| Crystal | Symmetry | Case | Functional | Remark | Result | experiment |
|---|---|---|---|---|---|---|
| ZrHgH6 | R-3m | - | DFT (PBEsol) | - | formation energy 0.05 eV/atom | - |
| Ti5C2N3 | C2/m | +0.5% isotropic strain within the (001) plane | DFT (PBEsol) | - | volume 9.6 Å³/atom | - |
| ordered Na0.5Li0.5S | P3m1 | +1.5% biaxial strain in (0001), no Poisson relaxation | PBEsol+D3 | - | electron effective mass 0.57 m_e | - |
| NiCo2Fe3 | P4/mmm | +1% isotropic strain within the (100) plane | DFT (PBE) | - | magnetic moment 2.09 μB/atom | - |
| SnTlIn2Ti12 | P-6m2 | - | DFT (PBE) | doubtful: the average over energy may be far from the value at the Fermi level itself, and can even change the other way | density of states within about 0.4 eV of the Fermi level 1.183 states/eV per atom | - |
| alpha-AuO2F6 | - | at 4.5 GPa | r2SCAN+D3(BJ) | doubtful: the average over energy may be far from the value at the Fermi level itself, and can even change the other way | density of states within about 0.2 eV of the Fermi level 0.688 states/eV per atom | - |
| AlBAsSb | R3m | +1.5% biaxial strain in (0001), no Poisson relaxation | DFT (PBE) | - | density of states within about 0.2 eV of the Fermi level 0.166 states/eV per atom; mean Fermi velocity 3.714 10⁵ m/s; energy relative to the unstrained cell 3.451 meV/atom; mean in-plane stress, positive in tension 1.683 GPa | - |
| HfSiC2 | Cm | -1% isotropic strain within the (001) plane | PET-MAD-S 1.6 (machine-learned potential) | - | volume 11.8 Å³/atom | - |
| Hg2SeTe | P-4m2 | - | HSE03 | - | calculated band gap 0.00 eV | - |
| Cr2O3 | R-3c | -2% biaxial strain in the (10-10) plane | DFT (PBEsol) | - | largest spin moment on one atom 2.495 μB; energy relative to the unstrained cell 7.813 meV/atom; mean in-plane stress, positive in tension -6.445 GPa | unstrained Cr2O3 (R-3c): ordered moment = 2.76 μB (for Cr, extrapolated to 0 K) |
| Mo2W2TiHf | Imm2 | - | PET-MAD-S 1.6 (machine-learned potential) | without LO-TO splitting | highest zone-center phonon 326 cm-1 | - |
| Nb5TaAs2P4 | Imm2 | +1% isotropic strain within the (001) plane | DFT (PBEsol) | - | longest distance from Nb to its first shell of neighbours 2.604 Å; strain normal to the (001) plane -0.941 % | - |
| SnZrS2Se2 | P3m1 | +2% uniaxial deformation along [1-100], cell otherwise fixed | DFT-LDA | doubtful: the gap is so narrow that the bands may be inverted | hole mass (harmonic mean over directions) 0.491 m_e | - |
| NbHf5C6 | C2/m | - | DFT (PBEsol) | doubtful: it includes the strain energy of another functional's geometry | formation energy -1.02 eV/atom | - |
| VTaO4 | P-421m | - | DFT (PBE) | doubtful: it includes the strain energy of another functional's geometry | formation energy -2.69 eV/atom | - |
| Sr2RuSnO6 | P4/mcc | - | DFT (PBEsol) | - | magnetic moment 0.20 μB/atom | - |
| Ga3PAsSb | Imm2 | uniaxially strained by -1.2% along [001] | GLLB-SC | - | hole mass (harmonic mean over directions) 0.120 m_e | - |
| In3AlPAs3 | Pm | at 6 GPa | AM05 | - | calculated smallest direct gap 0.637 eV | - |
| ZrTi3N4 | Imma | - | DFT (PBE) | - | volume 10.4 Å³/atom | - |
| V4HfC3 | P63/mmc | uniaxially strained by -1% along [0001] | optB88-vdW | - | density of states within about 0.4 eV of the Fermi level 0.717 states/eV per atom | - |
| Ti3TaNb2C6 | P2/m | +1.5% shear strain between [100] and [001] | r2SCAN meta-GGA | - | calculated band gap 0.00 eV | - |
| alpha-GaLiO2 | - | uniaxially strained by -0.5% along [0001] | PET-OMat-S (machine-learned potential) | without LO-TO splitting | highest zone-center phonon 560 cm-1 | - |
| ordered W0.25Mo0.75O2 | P-6m2 | uniaxially strained by +2% along [1-100] | rev-vdW-DF2 | - | electron effective mass 0.65 m_e | - |
| InGa3O6 | Cm | at 9 GPa | DFT (PBEsol) | - | electron effective mass 0.22 m_e | - |
| BiFeO3 | R3m | at 4 GPa | DFT (PBEsol) | - | density of states within about 0.2 eV of the Fermi level 0.573 states/eV per atom; spin polarisation near the Fermi level -64.47 %; largest spin moment on one atom 2.424 μB | BiFeO3 (perovskite, R3c) at ambient pressure: ordered moment = 3.7 μB (for Fe, neutron diffraction) |
| W3Zr2NbN6 | P3m1 | - | MACE-MPA-0 (machine-learned potential) | - | lowest optical phonon at the zone centre (negative if imaginary) 34.11 cm⁻¹ | - |
| CuNi3 | P-6m2 | - | BLYP | doubtful: it includes the strain energy of another functional's geometry | formation energy 0.10 eV/atom | - |
| SnCdSb2 | P3m1 | +3% uniaxial deformation along [0001], cell otherwise fixed | r2SCAN meta-GGA | - | calculated band gap 0.00 eV | - |
| delafossite TaAgN2 | - | - | DFT (PBEsol) | doubtful: it includes the strain energy of another functional's geometry | formation energy -0.74 eV/atom | - |
| rock-salt PbSe | - | - | DFT (PBE) | - | formation energy -0.63 eV/atom | formation enthalpy = -98.5 kJ/mol (298.15 K, mean of electrochemical cell and calorimetry values) |
| CuSn2ZnO4 | P4mm | at 0.5 GPa | r2SCAN+D3(BJ) | - | lattice constant a 3.806 Å; lattice constant c 7.722 Å; density 6.388 g/cm³; mean distance to the nearest neighbour 2.033 Å; shortest distance from O to its first shell of neighbours 1.933 Å; longest distance from O to its first shell of neighbours 2.187 Å | - |
| PdCo5 | P-6m2 | +1.2% biaxial strain in the (11-20) plane | DFT (PBE) | - | magnetic moment 1.45 μB/atom | - |